[r²SCAN] Ru interstitial in a-HfO2, charge +2, mean over cells (remark: not checked against measurements; a learned potential made the glass; a lower path may be missing; a saddle is unconfirmed; an electronic state is unsure): Em (10 Å, from lowest-energy site) = 3.46 eV
[DD-PBE0 on r2SCAN geometries] atomic Mo incorporated interstitially in a-C:H ([H] = 36 at.%), charge 0, mean over cells (remark: not checked against measurements; the glass is a bond-switching model; an electronic state is unsure; a lower path may be missing): Em (10 Å, from lowest-energy site) = 4.56 eV
[r²SCAN] extra Li atom in low-density amorphous SiO2, charge +1, mean over cells (remark: not checked against measurements; the glass is a bond-switching model): Em (10 Å, from lowest-energy site) = 0.64 eV
[r²SCAN] K interstitial in a-InGaZnO4, charge +1, mean over cells (remark: not checked against measurements; a learned potential made the glass; a lower path may be missing): Em (10 Å, from lowest-energy site) = 3.05 eV
[HSE06 on r2SCAN geometries] Ag interstitial in a-Na2Si2O5, charge +1, mean over cells (remark: not checked against measurements; a learned potential made the glass): Em (10 Å, from lowest-energy site) = 1.13 eV
[PBEsol on r2SCAN geometries] Mo interstitial in a-HfSiO4, charge +2, mean over cells (remark: not checked against measurements; a learned potential made the glass): Em (10 Å, from lowest-energy site) = 2.14 eV
[PBEsol on r2SCAN geometries] atomic Li incorporated interstitially in a-C:H ([H] = 36 at.%), charge +1, mean over cells (remark: not checked against measurements; the glass is a bond-switching model): Em (10 Å, from lowest-energy site) = 1.07 eV
[r2SCAN+rVV10 on r2SCAN geometries] an extra La atom in amorphous SiOCN with 11% H, charge +1, mean over cells (remark: not checked against measurements; the glass is a bond-switching model; a lower path may be missing): Em (10 Å, from lowest-energy site) = 3.81 eV